Computed values

When orthorhombic Fe2Zr4As3 (space group Amm2) is calculated with PET-OMat-S (machine-learned potential), the ΔE_f is -0.8 eV/atom.

We ran PET-MAD-S 1.6 (machine-learned potential) on D019 SnTi3 and found that its ΔE_f is -0.3 eV/atom.

We ran r²SCAN on monoclinic InAlGa2As2Sb2 (space group C2/m) and found that its ΔE_f is -0.1 eV/atom.

When orthorhombic CuNi3 (space group Imm2) is calculated with PBEsol, the ΔE_f is 0.0 eV/atom.